crystal	space group	theory	weight loss as selenium in the first decomposition step [%]
CuGa3P2Se2	No. 115	r2SCAN	16.0
Cu2HgGeSe2S2	No. 5	r2SCAN	5.1